Simulation summary

Formula	Symmetry	Theory	Remark	Magnetic moment [μB per atom]
Bi2SnO6	P-1	r2SCAN	-	0.0
Ga₃Be₇Pt₈Co₂	Pmmm	r2SCAN	the magnetic order is undecided	0.0
La₂GeS	P4/mmm	r2SCAN+rVV10	-	0.0
Pb₂Ca	R-3m	r2SCAN+rVV10	-	0.0